We ran r2SCAN on a largely disordered IrZr gate on amorphous ZrO2, interfacial oxygen 7 nm⁻² (remark: a learned potential made the glass; this method failed its lab check) and found that its effective work function is 3.898 eV.